With HSE06 ΔSCF on r2SCAN+rVV10 geometries, we obtain for a surface Ti atom (bonded to 5 O, and to Cl of the adsorbate; 0.8 Å below the adsorbate-free surface's top heavy atom; one of 2 alike) beside reacted SiHCl3 (split into Cl2HSi (on O and Ti) and Cl (on Ti)) on TiO₂(101) (anatase, clean surface) (coverage 0.86 per nm²) (remark: its lab check passed, but had no case like this; other products may be lower; less sure for a transition metal in a compound) a core-level Ti 2p3/2 binding-energy shift (relative to the substrate's own line) of -0.22 eV.

Calculations on a surface Ti atom (bonded to 5 N, and to F of the adsorbate; 0.2 Å above the adsorbate-free surface's top heavy atom; one of 3 alike) beside reacted SF4 (split into FS (on Ti) and 3 × F (on Ti)) on pristine TiN(100) (coverage 0.86 per nm²) with r2SCAN ΔSCF on r2SCAN+rVV10 geometries (remark: its lab check passed, but had no case like this; other products may be lower) yield a core-level Ti 2p3/2 binding-energy shift (relative to the substrate's own line) of 1.00 eV, an initial-state part of the Ti 2p3/2 shift (relative to the substrate's own line) of 0.89 eV and a final-state (screening) part of the Ti 2p3/2 shift (relative to the substrate's own line) of 0.11 eV.